DFT results

formula  symmetry  case  theory  remark  result
α-quartz SiO2  P3221  Hf on Si's site next to interstitial O, charge +2, spin 1, about C1 symmetry, nucleus: Hf with 6 O at 1.89 to 2.62 Å, part of the defect, 3.44 Å from the atom with the most spin  HSE06  the isotropic part lacks core polarization  smallest-magnitude principal value of the ¹⁷⁷Hf hyperfine tensor -0.64 MHz; intermediate-magnitude principal value of the ¹⁷⁷Hf hyperfine tensor -0.74 MHz; largest-magnitude principal value of the ¹⁷⁷Hf hyperfine tensor -0.76 MHz
adsorbate-free Ru(0001)  -  surface Ru atom (bonded to 9 Ru, and to O and C of the adsorbate; level with the adsorbate-free surface's top heavy atom; one of 2 alike) beside intact adsorbed Co(CO)3(NO), coverage 0.99 per nm²  r2SCAN on r2SCAN+rVV10 geometries  partly dissociated, with a bond stretched by over 18%  Bader effective charge of ruthenium in the ground state 0.14 e; Bader charge on Ru in the core-hole state, including the charge of the hole -0.15 e
amorphous indium-gallium oxide (3:1 In:Ga)  -  O atom (bonded to 3 In; 3.67 Å from the defect) at an O vacancy holding one H (charge -1; as H on metal; the missing O was bonded to 3 In and 1 Ga; nearest metals Ga at 1.7 Å, In at 1.9 Å, In at 2.4 Å, In at 2.5 Å and In at 3.6 Å)  LAK on r2SCAN geometries  such values missed their lab check; a learned potential made the glass; it may ionize in a larger cell; metals trap two of the electrons, and in HSE06 such forms are almost never as stable as charge +1  electric quadrupole coupling constant C_Q of the O-17 nucleus 3.92 MHz
sublimation 1/2 In2(C4H11OSi)2(CH2SiMe3)4(s) → InC12H33OSi3(g) (C4H11OSi has SMILES C[Si](C)(C)C[O-], CH2SiMe3 has SMILES C[Si](C)(C)[CH2-])  -  molecular crystal, space group P-1, 2 formula units per primitive cell, hypothetical packing copied from the Ga analogue  rev-vdW-DF2  this method missed its lab check on differences between like compounds  ΔZPE of sublimation -5.6 kJ mol⁻¹
SiMe3(NMe2) adsorbed on Si(111), with one F on each top Si atom  -  coverage 0.87 per nm², intact  r2SCAN+rVV10  the gap nearly closes, so it's sensitive to the cell and method; an idealized termination  E_def(surface) 0.00 eV; molecular deformation energy on adsorption 0.00 eV; adsorbate-surface interaction energy E_int at the adsorbed geometry -0.38 eV; nonlocal correlation contribution to the adsorption energy (dispersion) -0.30 eV
amorphous Al2O3 bearing 7.2 OH groups per square nanometer  -  C atom (bonded to 2 H, N and C) of intact adsorbed (3-aminopropyl)triethoxysilane, coverage 0.45 per nm²  PBEsol ΔSCF on r2SCAN+rVV10 geometries  not checked against measurements; one small patch, and a learned potential made the glass; the surface is metastable, as it has a lower form  core-level C 1s binding-energy shift (relative to C bonded to 2 H, N and C in gaseous APTES) 0.23 eV
gaseous ZrPh(OMe)3  -  name: trimethoxo(phenyl)zirconium  ωB97M-V//ωB97X-D3(BJ)  -  C 2p character of the vertically ionized orbital 95 %; hole-orbital RMS radius (vertical ionisation) 1.9 Å
GaN with dual cation substitution by Zn (8.33%) and Zr (8.33%) in the layered-hexagonal (h-BN-type) phase, layers held planar  -  clamped to the wurtzite phase's (0001) plane at +2% biaxial strain, one quasi-random Ga40Zn4Zr4N48 cell  PBEsol  not checked against measurements  unit-cell parameter a 3.291 Å; unit-cell dimension along the c axis 4.860 Å